Computed values

1. Mg3Zn8SnTe12 (P1): HSEsol calculated band gap with SOC 1.26 eV, ρ 5.15 g cm⁻³, decomposition energy ΔEd (compound minus competing phases) 59 meV per atom
2. MnWO4 (C2/m): r²SCAN+U ρ 5.76 g cm⁻³, decomposition energy ΔEd (compound minus competing phases) 67 meV per atom; vs experiment: MnWO4 (ferberite type (huebnerite), P2/c): density 7.265 g/cm³ (X-ray)
3. HfTi2O(001) surface (Cmmm): DFT (r2SCAN) work function 3.65 eV
4. GdCd11O7NS4 (P1): DFT (r2SCAN) (remark: the magnetic order is undecided) maximum local magnetic moment 6.80 μB, magnetisation μ0M 0.18 T, energy gain of the FM state over the most stable alternative spin configuration 0.0 meV per magnetic atom
5. PtGaSe (P213): r²SCAN+rVV10 average volume per atom 18.7 Å³ per atom
6. Mn5O8 (P63mc): r²SCAN+U compression modulus 159 GPa
7. Sc12Co2OsSnSi2 (P-6): DFT (r2SCAN) ρ 4.68 g cm⁻³, decomposition energy ΔEd (compound minus competing phases) 118 meV per atom, cohesive energy (E_coh) 4.76 eV atom⁻¹, N(EF) 0.53 per eV per atom
8. BaSrBe4N4 (I4/mcm): hybrid DFT (HSE06) calculated minimum direct band gap 2.18 eV, calculated band gap with SOC 2.16 eV